Simulation summary

PBEsol on rescaled r2SCAN geometries predicts that cleavage along a (111) plane doped with Hf at Ir sites in cubic Ir (Fm3̄m, no. 225) (3.91 Hf per nm² or 1 per 4 primitive cells of the plane, neutral cell, cut between atomic planes 2.22 Å apart) (remark: not checked against measurements) has a change in unrelaxed cleavage energy per Hf atom with respect to the pristine crystal of 0.10 eV, a critical stress σ_c for rigid cleavage, estimated at the r²SCAN peak-stress opening of 42.7 GPa and a relative change in maximum cleavage stress with respect to the pristine crystal, estimated at the separation where the r²SCAN traction peaks of -4.6 %.